{"compound": "pristine W(110)", "system": "surface W atom (bonded to H and 10 W, and to C of the adsorbate; level with the adsorbate-free surface's top heavy atom; one of 2 alike) beside the adsorbed product of the step InMe3 → InMe2* + Me*, adsorption density 0.88 nm⁻²", "method": "r2SCAN on r2SCAN+rVV10 geometries", "remark": "the product may have lower forms", "ground-state QTAIM charge of W [e]": 0.12, "Bader charge on core-ionised W, counting the hole's positive charge [e]": -0.45}